Calculated properties

RPBE//rev-vdW-DF2 run on dissociation of adsorbed CH3CH(CH3)OH into adsorbed CH3CH(CH3)O and H on CO-precovered Mo(110) (10.7 CO per nm²), 1.12 nm² cell finished: apparent activation energy relative to the gas-phase reactant = 2.69 eV
rev-vdW-DF2 run on HCOOH(ads) → HCOO(ads) + H(ads) on Ru(10-15) with 1.2 nm⁻² of preadsorbed 2,3-dimethylbutadiene, 1.69 nm² cell, dmbd: 2,3-dimethylbutadiene (remark: this method missed its lab check on clean surfaces' barriers; any barrier to entering the layer is left out) finished: apparent activation energy relative to the gas-phase reactant = -0.87 eV